Computed values

- orthorhombic FeCoPdNi (Pmmm), -3% strain along the [100] axis, no transverse cell relaxation: MACE-MPA-0 (machine-learned potential) total energy per atom referenced to zero strain 9.415 meV/atom, σ (uniaxial, tension positive) -8.103 GPa
- GeSi3O8 (C2/m), +1% uniaxial strain along [001]: rigid-ion Morse (force field) total energy per atom referenced to zero strain 0.919 meV/atom, σ (uniaxial, tension positive) 3.358 GPa